| Crystal | Space group | Case | Theory | Volume [Å³/atom] |
|---|---|---|---|---|
| TeAsCl | No. 186 | ε_[1-100] = +2.4%, uniaxial | r2SCAN+D3(BJ) | 27 |
| ordered Ga0.25Al0.75As0.5Sb0.5 | No. 115 | - | GGA-PBEsol | 26 |